Computed values

Compound, Symmetry, System, Theory, Remark, Result
α-cristobalite SiO2(101) at a hydroxyl coverage of 4.9 nm⁻² (one OH per silanol Si), -, "reaction O-InMe2* + MeNH2 → O-InMe(NHMe)* + CH4 (co-reactant's ligand exchange; following O-H* + InMe3 → O-InMe2* + CH4; the grafted In is bonded to one O and one OH of the surface), 1.63 nm² cell", transition-state theory on rev-vdW-DF2//r2SCAN+rVV10, r2SCAN+rVV10 missed its lab check on barriers, log10(k/s⁻¹) from the adsorbed state at 100 °C -1.7; log10(k/s⁻¹) from the adsorbed state at 200 °C 1.3; log10(k/s⁻¹) from the adsorbed state at 300 °C 3.2; log10(k/s⁻¹) from the adsorbed state at 400 °C 4.6
amorphous In-Ga-Zn oxide (In:Ga:Zn = 2:1:3), -, "O atom (bonded to 2 In and 2 Zn; 3.79 Å from the defect) at an O vacancy holding one H (charge +1; as H on metal; the missing O was bonded to 3 In and 1 Zn; nearest metals In at 2.0 Å, Zn at 2.3 Å, In at 2.4 Å, In at 2.5 Å and Zn at 2.8 Å)", r²SCAN, such values missed their lab check; a learned potential made the glass, ¹⁷O quadrupole coupling C_Q (eQV_zz/h) 3.28 MHz; asymmetry η_Q of the quadrupole coupling tensor 0.41
a shorted capacitor of wurtzite Ga0.67Sc0.33N (0001) between Ti-ended TiB2(0001) electrodes, -, "8 cation planes thick, ordered alloy with zigzag chains of the rarer cation, AlB2-type TiB2 strained to fit the film, single domain", PBEsol on r2SCAN+rVV10 geometries, "the same calculation in HSE06 missed its lab check; the electrode is strained by up to 5.3%; an interface reacted; rough, as the potential in the film isn't linear", Φ_n (P pointing away from the interface) 0.66 eV; electron injection barrier at the electrode to which the polarization points 1.00 eV; hole Schottky barrier height with polarization pointing away from the interface 2.33 eV; hole barrier height for polarization directed toward the interface 1.99 eV
non-crystalline In–Ga–Zn oxide with [In]:[Ga]:[Zn] = 2:3:1, -, "Ga atom (bonded to 4 O; 3.88 Å from the defect) at an O vacancy (charge 0; the missing O was bonded to 1 In and 2 Ga; nearest metals Ga at 1.6 Å, In at 1.7 Å, Ga at 2.2 Å, Zn at 2.9 Å and In at 3.1 Å)", r²SCAN, such values missed their lab check; a learned potential made the glass, nuclear quadrupole coupling constant C_Q of ⁷¹Ga -23.8 MHz; asymmetry η_Q of the quadrupole coupling tensor 0.63
Ni on W's site beside an adatom of H in free-standing monolayer 2H-WSe2, -, -, r2SCAN+rVV10, such values missed their lab check, donor level (+1/0) above E_v 0.26 eV; donor level (+1/0) below E_c 1.45 eV; position of the +1/0 defect transition level relative to E_vac -5.09 eV; acceptor level (0/-1) above E_v 1.06 eV; acceptor level (0/-1) below E_c 0.64 eV; position of the 0/-1 defect transition level relative to E_vac -4.28 eV
pristine (100) face of MgO, -, "ordered monolayer of the carboxylic acid C9H18O2 (R-COOH → RCOO* + H*, R = octyl, H* on a surface anion), 4.55 molecules per nm², 2 per cell", BEEF-vdW on rev-vdW-DF2 geometries, not checked against measurements, energy change per molecule on reaction of the gas with the uncoated surface (negative if energy is released) -1.82 eV
hexagonal La2O3, No. 164, "native oxygen interstitial (O_i), net spin 1 μB at charge +1 and 0 μB at charge 0", DD-r2SCAN, one charge is never the lowest (negative U); from an extrapolated curve; such values missed their lab check, "relaxation energy in charge state +1, from the equilibrium geometry of charge state 0 1.13 eV; Huang–Rhys factor S for relaxation in charge state +1 from the geometry of charge state 0 42"
Si, -, "complex formed by a substitutional germanium impurity and a substitutional tellurium impurity (Ge_Si–Te_Si), net spin 1 μB at charge +1 and 0 μB at charge 0", HISS, "depends on the cell's size; such barriers missed their lab check, and real ones can be far lower", "Marcus-theory energy barrier to electron capture, initial charge +1 0.18 eV"
bare Mo(110), -, "band of the bend of CH bonded to two C and two Mo (mixed with the C-C stretch of CH bonded to two C and two Mo; the 6th highest in wavenumber of 7 such; 4 modes per cell) at the reacting site before the step C5H5* + H* → CpH (earlier: CpH dissociates at a bond to H), 1.1 nm² cell", r2SCAN+rVV10, such values missed their lab check in r2SCAN+rVV10, ω_harm (lowest mode of the band) 879 1/cm; harmonic vibrational frequency of the band's highest mode 933 1/cm
monoclinic ZrO2, P21/c, "F on O's site next to Y on Zr's site, charge +1, spin 1/2, on the O site with 3 Zr at a mean 2.09 Å, about C1 symmetry, nucleus: Y with 6 O at 2.17 to 2.40 Å and 1 F at 2.23 Å, part of the defect, 2.4 Å from the atom with the most spin", HSE, the isotropic part lacks core polarization, ⁸⁹Y isotropic hyperfine coupling constant 1.84 MHz; ⁸⁹Y dipolar hyperfine coupling constant T (A∥ = A_iso + 2T) -0.74 MHz
non-crystalline In–Ga–Zn oxide with [In]:[Ga]:[Zn] = 1:3:6, -, "Zn atom (bonded to 4 O; 3.68 Å from the defect) (the higher in coupling of 2 such) at an O vacancy with one H 4.2 Å away (charge -1; as H on metal; the missing O was bonded to 1 Ga and 3 Zn; the metals nearest to the vacant site are Zn at 1.4 Å, Zn at 1.4 Å, Zn at 1.6 Å, Zn at 3.4 Å and Zn at 3.4 Å)", HSE06 on r2SCAN geometries, "such values missed their lab check; a learned potential made the glass; metals trap two of the electrons, and in HSE06 such forms are almost never as stable as charge +1", ⁶⁷Zn quadrupole coupling constant (C_Q) 33.6 MHz
"bare, unpassivated (10-10) GaN", -, "C atom (in CH3; bonded to 3 H, and to Ga of the surface) of reacted SiHMe3 (split into C2H7Si (on N) and CH3 (on Ga)), coverage 1.01 per nm²", r2SCAN ΔSCF on r2SCAN+rVV10 geometries, "its lab check passed, but had no case like this; other products may be lower", "C 1s core ionization energy (relative to the vacuum level of the surface with no adsorbate, calibrated using one experimental peak) 288.53 eV"